Calculations on a H_i⁰ center in CaIn2SnO6 in R3 (30-atom supercell, referenced to the pure elements) with HSE06 (remark: doubtful: it includes the strain energy of another functional's geometry) yield an E_f of 1.3 eV.
Calculations on an Au_K⁰ center in KNaAu2Se2 in Amm2 (24-atom supercell, referenced to the pure elements) with r²SCAN yield an E_f of 2.4 eV.
With PBEsol, we obtain for ScAlGa2Nb4O16 in P1 a mean atomic volume of 11 Å³ per atom.
With vdW-DF3-opt1, we obtain for the (100) surface of SrPdAuAs2 in P4/nmm (6.7 Å film) a work function of 4.4 eV.
With HSE06, we obtain for an In_Ag center (6-fold site) in BaAg2Bi2 in P-1 (site fraction 1/12) a N(E) within ~0.4 eV of EF of 0.183 states/eV per atom.
With PBEsol, we obtain for the (010) face of CdHg4SeTe4 in Imm2 (6.8 Å thick layer) a surface energy σ of 0.2 J/m2.
Calculations on a Pt_Ta center in cubic Laves phase TaCr2 (site fraction 1/8) with r²SCAN yield a N(E) within ~0.4 eV of EF of 0.899 states/eV per atom.
Calculations on the (100) face of SnGe4C in I-4m2 (hydrogen-terminated film, 3.8 Å thick) with PBEsol yield a conduction band minimum below the vacuum level of 3.9 eV.